Simulation summary

Crystal & Space group & System & Method & Remark & Result \\
\hline
YSc$_{2}$GaN$_{4}$ & R3m, #160 & neutral antisite Y on the Sc sublattice ($\mathrm{Y_{Sc}}$) (site 3 of 4), periodic cell with 48 atoms & HSE06 & - & calculated widest gap near the Fermi level 1.287 eV; calculated gap between filled and empty levels 1.287 eV \\
Mg$_{2}$NiO$_{3}$ & P$\bar{3}$m1, #164 & - & HSE06 & - & calculated widest gap near the Fermi level 5.088 eV; calculated gap between filled and empty levels 5.088 eV; largest spin moment on one atom 1.730 μB \\
RbTbCdTe$_{3}$ & Cmcm, #63 & - & r²SCAN0 & not the ground state; doubtful: the step to a band edge, which was taken from another method's bands, may not hold here & calculated widest gap near the Fermi level 3.054 eV; calculated gap between filled and empty levels 3.054 eV \\
MgCdZn4S6 & P3m1 & neutral Mg-on-Zn antisite (site 3 of 4), 36-atom cell & HSE06 & - & calculated widest gap near the Fermi level 2.913 eV; calculated gap between filled and empty levels 2.913 eV \\